Computed values

Crystal & Symmetry & Functional & Remark & Magnetization M [Bohr magnetons per atom] & experimental value \\
\hline
Y$_2$AgSi$_3$ & P6/mmm & r2SCAN & - & 0.00 & - \\
TiB (titanium monoboride) & P6$_3$/mmc & r2SCAN & - & 0.00 & - \\
Sr$_3$Cl$_2$F$_4$ & I4/mmm & r2SCAN & - & 0.00 & - \\
CoRhAl$_2$ & Fm-3m & r²SCAN+rVV10 & - & 0.00 & - \\
ZnNiIn₄Al₄F₃₀ & P-1 & r²SCAN+rVV10 & - & 0.00 & - \\
NaPd$_3$AsP$_5$ & P2$_1$/c & PBEsol & - & 0.00 & - \\
Nb$_3$Cu & P4/nmm & r2SCAN & - & 0.00 & - \\
tetragonal spinel cobalt manganite & - & r²SCAN+U & the magnetic order is undecided & 0.00 & CoMn2O4 (spinel): saturation moment per atom 0.014 μB (4 K) \\
GaCrO$_3$ & C2/m & r2SCAN & - & 0.00 & - \\
TaNbAu & P4/nmm & PBEsol & - & 0.00 & - \\
Tl$_2$BaSiS$_4$ & P2$_1$/c & r²SCAN+rVV10 & - & 0.00 & - \\
TaMoSi$_2$N$_5$ & R3m & r2SCAN & - & 0.00 & - \\